{"compound": "AgInSn", "space_group": "P2/m", "system": "neutral tin vacancy, 24-atom cell, μ_i = μ_i(pure element)", "method": "r2SCAN meta-GGA", "defect formation energy [eV]": 0.42}
{"compound": "LaNi2Al3", "space_group": "P6/mmm", "system": "neutral aluminum-on-nickel antisite defect, 54-atom cell, μ_i = μ_i(pure element)", "method": "PET-OMat-S (machine-learned potential)", "defect formation energy [eV]": 0.55}
{"compound": "Ga6PAs3Sb2", "space_group": "C222", "system": "neutral interstitial oxygen, 24-atom cell, μ_i = μ_i(pure element)", "method": "TM", "remark": "doubtful: it includes the strain energy of another functional's geometry", "defect formation energy [eV]": -1.69}
{"compound": "TiTe", "space_group": "P4/nmm", "system": "neutral Ti interstitial, 32-atom cell, Te-rich", "method": "r²SCAN+D3(BJ)-ATM", "defect formation energy [eV]": 3.52}
{"compound": "Ta2NbWC3", "space_group": "R3m", "system": "neutral tantalum-on-tungsten antisite defect, 28-atom cell, μ_i = μ_i(pure element)", "method": "MS-B86bl", "remark": "doubtful: it includes the strain energy of another functional's geometry", "defect formation energy [eV]": -1.09}
{"compound": "Ga3AlPSb3", "space_group": "Pmm2", "system": "neutral P vacancy, 32-atom cell, from the pure elements", "method": "WC", "remark": "doubtful: it includes the strain energy of another functional's geometry", "defect formation energy [eV]": 2.92}
{"compound": "Zr2CoAl8", "space_group": "P4/mmm", "system": "neutral aluminum vacancy (site 2 of 3), 33-atom cell, μ_i = μ_i(pure element)", "method": "DFT (PBEsol)", "defect formation energy [eV]": 1.56}
{"compound": "BeInAlSe4", "space_group": "I-4", "system": "neutral Be vacancy, 56-atom cell, from the pure elements", "method": "PET-MAD-S 1.6 (machine-learned potential)", "defect formation energy [eV]": 3.32}
{"compound": "HfPdSi", "space_group": "Pnma", "system": "neutral silicon-on-palladium antisite defect, 24-atom cell, μ_i = μ_i(pure element)", "method": "HSE06 hybrid DFT", "remark": "doubtful: it includes the strain energy of another functional's geometry", "defect formation energy [eV]": 2.33}
{"compound": "Sr2LaCoMnO7", "space_group": "I4mm", "system": "neutral oxygen vacancy (next to 1 Co), 48-atom cell, μ_i = μ_i(pure element)", "method": "DFT (PBEsol)", "defect formation energy [eV]": 3.75}
{"compound": "Ca2HgBr6", "space_group": "C2/m", "system": "neutral Br vacancy (next to 2 Ca and 1 Hg), 27-atom cell, from the pure elements", "method": "DFT-LDA", "remark": "doubtful: it includes the strain energy of another functional's geometry", "defect formation energy [eV]": 2.98}
{"compound": "Ta4Mn5Al", "space_group": "P4/mmm", "system": "neutral Al vacancy, 40-atom cell, from the pure elements", "method": "SOGGA", "remark": "doubtful: it includes the strain energy of another functional's geometry", "defect formation energy [eV]": 4.30}
{"compound": "Sr2CaPbS4", "space_group": "P2/m", "system": "neutral calcium-on-strontium antisite defect (site 1 of 2), 32-atom cell, μ_i = μ_i(pure element)", "method": "r2SCAN meta-GGA", "defect formation energy [eV]": 0.03}
{"compound": "NbIrCo2", "space_group": "P4/mmm", "system": "neutral Nb vacancy, 32-atom cell, from the pure elements", "method": "BLYP", "remark": "doubtful: it includes the strain energy of another functional's geometry", "defect formation energy [eV]": 2.73}
{"compound": "CsCuAs", "space_group": "C2/m", "system": "neutral arsenic vacancy, 36-atom cell, μ_i = μ_i(pure element)", "method": "GAM", "remark": "doubtful: it includes the strain energy of another functional's geometry", "defect formation energy [eV]": 0.96}
{"compound": "Tl2PbZrS4", "space_group": "C2/c", "system": "neutral thallium-on-zirconium antisite defect, 32-atom cell, μ_i = μ_i(pure element)", "method": "optB88-vdW", "remark": "doubtful: it includes the strain energy of another functional's geometry", "defect formation energy [eV]": 5.58}
{"compound": "W2TiMoTe8", "space_group": "Pmm2", "system": "neutral native tellurium interstitial, 24-atom cell, μ_i = μ_i(pure element)", "method": "PET-OMat-S (machine-learned potential)", "remark": "doubtful: it includes the strain energy of another functional's geometry", "defect formation energy [eV]": 2.50}
{"compound": "Mg3IrCu2", "space_group": "P-3m1", "system": "neutral magnesium vacancy (next to 7 Cu, 1 Ir and 6 Mg), 48-atom cell, μ_i = μ_i(pure element)", "method": "r²SCAN+rVV10+SOC", "remark": "doubtful: it includes the strain energy of another functional's geometry", "defect formation energy [eV]": 1.25}
{"compound": "V3Rh5", "space_group": "Amm2", "system": "neutral Rh vacancy (site 3 of 3), 32-atom cell, Rh-rich", "method": "DFT (PBEsol)", "defect formation energy [eV]": 3.01}
{"compound": "LiHfPtAl", "space_group": "F-43m", "system": "neutral Pt vacancy, 32-atom cell, from the pure elements", "method": "DFT-LDA", "defect formation energy [eV]": 5.47}
{"compound": "BaSi2", "space_group": "P4_332", "system": "neutral barium vacancy, 48-site supercell, μ_Ba at the Ba-rich limit", "method": "DFT (PBEsol)", "defect formation energy [eV]": 2.95}
{"compound": "Fe3Pt4PdNi4", "space_group": "Pm", "system": "neutral nickel vacancy (next to 4 Fe, 4 Ni, 2 Pd and 2 Pt), 24-atom cell, μ_i = μ_i(pure element)", "method": "AM05", "remark": "doubtful: it includes the strain energy of another functional's geometry", "defect formation energy [eV]": 1.79}
{"compound": "Ti5TaIn4", "space_group": "P4/mmm", "system": "neutral C interstitial, 40-atom cell, from the pure elements", "method": "r²SCAN+SOC", "remark": "doubtful: it includes the strain energy of another functional's geometry", "defect formation energy [eV]": -2.22}
{"compound": "Ba6Au2Al", "space_group": "Fmmm", "system": "neutral Au interstitial, 27-atom cell, from the pure elements", "method": "r2SCAN meta-GGA", "defect formation energy [eV]": -1.10}